DFT results

amorphous InGaZnO4 bearing 6.9 OH groups per square nanometer, Ru atom (in a molecule with no bond to the surface; bonded to 10 C) of intact adsorbed RuCp2, θ = 0.86 nm⁻²; r2SCAN+rVV10 (remark: one small patch, and a learned potential made the glass; the surface is metastable, as it has a lower form); shortest bond length Ru-C: 2.17 Å; longest bond length Ru-C: 2.20 Å; height above the adsorbate-free surface's top heavy atom: 1.9 Å